Computed values

PBEsol predicts that MgGeF6 [P-31c] (remark: doubtful) has a hole effective mass (harmonic mean over directions) of 7.402 m0.
SG4 predicts that Ba$_2$InGaO$_5$ [Cm] ((001) biaxial strain, ε = +0.5%) has a hole effective mass (harmonic mean over directions) of 4.089 m0, an E(ε) − E(0) of 0.306 meV per atom and a direction-averaged in-plane stress σ$_{ip}$ (positive for tension) of 0.752 GPa.
mTASK predicts that WMo2S3Se3 [Cm] has a hole effective mass (harmonic mean over directions) of 0.758 m0.
PBEsol predicts that Ag2SiO3 [P212121] has a hole effective mass (harmonic mean over directions) of 1.650 m0.